Compound, Space group, System, Functional, Remark, Result
orthorhombic MnSiGe, Fmm2, -, LDA, -, MnSi2–MnGe2 mixing energy (I4/mmm endmembers as reference) 37.63 meV atom⁻¹
rhombohedral KNa2Cu3P2, R-3m, "silver-on-copper substitution, 1 in 12", r²SCAN, -, energy of substitution 0.22 eV
trigonal Al2NP, P3m1, "selenium-on-phosphorus substitution (site 2 of 2), 1 in 8", r²SCAN, doubtful, net magnetic moment of the simulation cell (spin only) 0.332 μ_B; largest local magnetic moment (spin contribution) 0.019 μ_B
Ti2VMoC4, R3m, "(11-20) surface, 6.0 Å film", HSE12s, -, mean density of states in a window of roughly ±0.2 eV centred on E_F 0.311 states/eV per atom
orthorhombic YCuO3, Pnma, "(100) surface, 12.4 Å film", r²SCAN, -, ionization energy 6.08 eV
CuSbTe, Pnma, "(001) surface, 9.0 Å film", r²SCAN, -, work function φ 4.79 eV
W2Mo2STe7, Cm, -, HSE06, -, calculated band gap E_g 0.96 eV
Ba2CN2Br2, C2/m, "neutral Br interstitial, 28-atom cell", r2SCAN+rVV10, -, net magnetic moment of the simulation cell (spin only) 1 μ_B; largest local magnetic moment (spin contribution) 0.109 μ_B
tetragonal Sc8GeAs5, I-4, -, TM, -, mean density of states in a window of roughly ±0.4 eV centred on E_F 0.859 states/eV per atom
tetragonal Pt3AgZn2, P4/mmm, "neutral vacancy on the silver sublattice, 24-atom cell, from the pure elements", r²SCAN, -, E_f 1.36 eV
tetragonal YRu2Ga2C, P4/mmm, "neutral vacancy on the carbon sublattice, 24-atom cell", r²SCAN, -, mean density of states in a window of roughly ±0.4 eV centred on E_F 0.400 states/eV per atom
monoclinic Zr8N3O2, C2/m, "(100) surface, 15.6 Å film", WC, -, work function φ 3.72 eV
Zn3Se2Te, I-4m2, "(100) surface, 8.2 Å film", N12, -, ionization energy 5.16 eV
tetragonal Ti5RuFe4, P4/mmm, "(110) surface, 8.3 Å film", LDA, -, mean density of states in a window of roughly ±0.2 eV centred on E_F 0.864 states/eV per atom
1T-vanadium(IV) sulfide, -, -, optB88-vdW, -, mean density of states in a window of roughly ±0.4 eV centred on E_F 0.660 states/eV per atom; spin polarization near E_F 9.34 %; largest local magnetic moment (spin contribution) 0.542 μ_B
tetragonal Ba2SrHf2O7, I4/mmm, "calcium-on-barium substitution, 1 in 4", r²SCAN, -, a 4.131 Å; c-axis length 21.38 Å; mean dopant–neighbour distance over the 9 closest atoms 2.788 Å; relative change in volume per atom -2.108 %